compound  space group  system  method  result
MnP-type iron monophosphide  Pnma  -1% biaxial strain in the (001) plane  PET-OMat-S (machine-learned potential)  energy relative to the unstrained cell 2.820 meV/atom; mean in-plane stress, positive in tension -4.021 GPa
cubic BaTiO3  Pm-3m  -0.75% biaxial strain in the (001) plane  optB88-vdW  hole mass (harmonic mean over directions) 1.128 m_e; energy relative to the unstrained cell 1.510 meV/atom; mean in-plane stress, positive in tension -2.515 GPa